DFT results

In experiments on La2O3 (C-form, Ia-3), the optical gap is 5.6 eV (film, onset of strong absorption, UV absorption edge). According to GW (G₀W₀@PBE), hexagonal La2O3 in P-3m1 (+6.75% shear strain between [1-100] and [11-20]) has a computed smallest direct gap of 5.525 eV.

According to PET-OMat-S (machine-learned potential), calcium carbonate (CaCO3) in #40 ((001) biaxial strain, ε∥ = +2%, ε⊥ = 0) has an energy relative to the unstrained cell of 4.592 meV/atom and a mean in-plane stress, positive in tension of 2.784 GPa.

According to rev-vdW-DF2, AsMn3Ni3P2 in #174 ((0001)-plane biaxial strain: +1.2%) has a magnetic moment of 0.8 μB per atom.

At the vdW-DF-C09 level, Ag2LaMg in #225 (remark: without LO-TO splitting) shows a highest zone-center phonon of 191 cm⁻¹.

According to SevenNet-0 (machine-learned potential), CuO3Zn2 in #8 has a bulk modulus of 128 GPa.

According to DFT-PBE, Ge4Ni7PdSi4 in #6 ((001) biaxial strain, ε∥ = +2.25%, ε⊥ = 0) has a mean distance to the nearest neighbour of 2.364 Å, a shortest distance from Si to its first shell of neighbours of 2.311 Å and a longest distance from Si to its first shell of neighbours of 2.724 Å.

At the WC level, SrInVO4 in I4mm (at 7.5 GPa) (remark: doubtful: the cells may be in different spin or electronic states, so their differences needn't come from the stated change) shows a magnetic moment of 0.2 μB per atom.

According to DFT-PBEsol, F2I2PbSr in #166 (at the lattice parameters of BaSrF2I2) has a mean distance to the nearest neighbour of 2.876 Å and a mean distance from the Pb site to its 6 nearest neighbours of 3.182 Å.

At the DFT-PBEsol level, Li4CoCuIn2 in R3m (+1.5% biaxial strain in the (11-20) plane, other dimensions held) shows a mean distance to the nearest neighbour of 2.653 Å, a shortest distance from In to its first shell of neighbours of 2.631 Å and a longest distance from In to its first shell of neighbours of 3.180 Å.

At the SevenNet-l3i5 (machine-learned potential) level, BiCl6CuK2 in #225 shows a volume of 29 Å³ per atom.

At the PW91 level, a 2D sheet of IScTe shows a hole mass (harmonic mean over directions) of 0.422 m_e and a mean in-plane Young's modulus of the sheet of 36.48 N/m.

According to DFT-PBE, a 2D sheet of GaInSe2 (+1.5% in-plane biaxial strain) has a mean distance to the nearest neighbour of 2.606 Å, a height between the outermost atoms of 5.069 Å, a shortest distance from Ga to its first shell of neighbours of 2.560 Å and a longest distance from Ga to its first shell of neighbours of 2.647 Å.

According to DFT-PBE, TiTa in R-3m has a density of states at the Fermi level of 1.487 states/eV per atom and a mean Fermi velocity of 4.319 10⁵ m/s.

At the DFT-PBEsol level, ScTaNb2Mn2 in Imm2 (-1% biaxial strain in the (001) plane) shows a density of states within about 0.2 eV of the Fermi level of 0.706 states/eV per atom, an energy relative to the unstrained cell of 2.093 meV/atom and a mean in-plane stress, positive in tension of -1.983 GPa.

According to PBE+D3(BJ), SnTe4Ti in #10 (ε_[010] = +1%, uniaxial) has a volume of 29 Å³ per atom.

According to DFT (LDA), CN2Nb2Ta in #5 ((100)-plane biaxial strain: +3.6%) has a longest distance from N to its first shell of neighbours of 2.314 Å and a strain normal to the (100) plane of -2.332 %.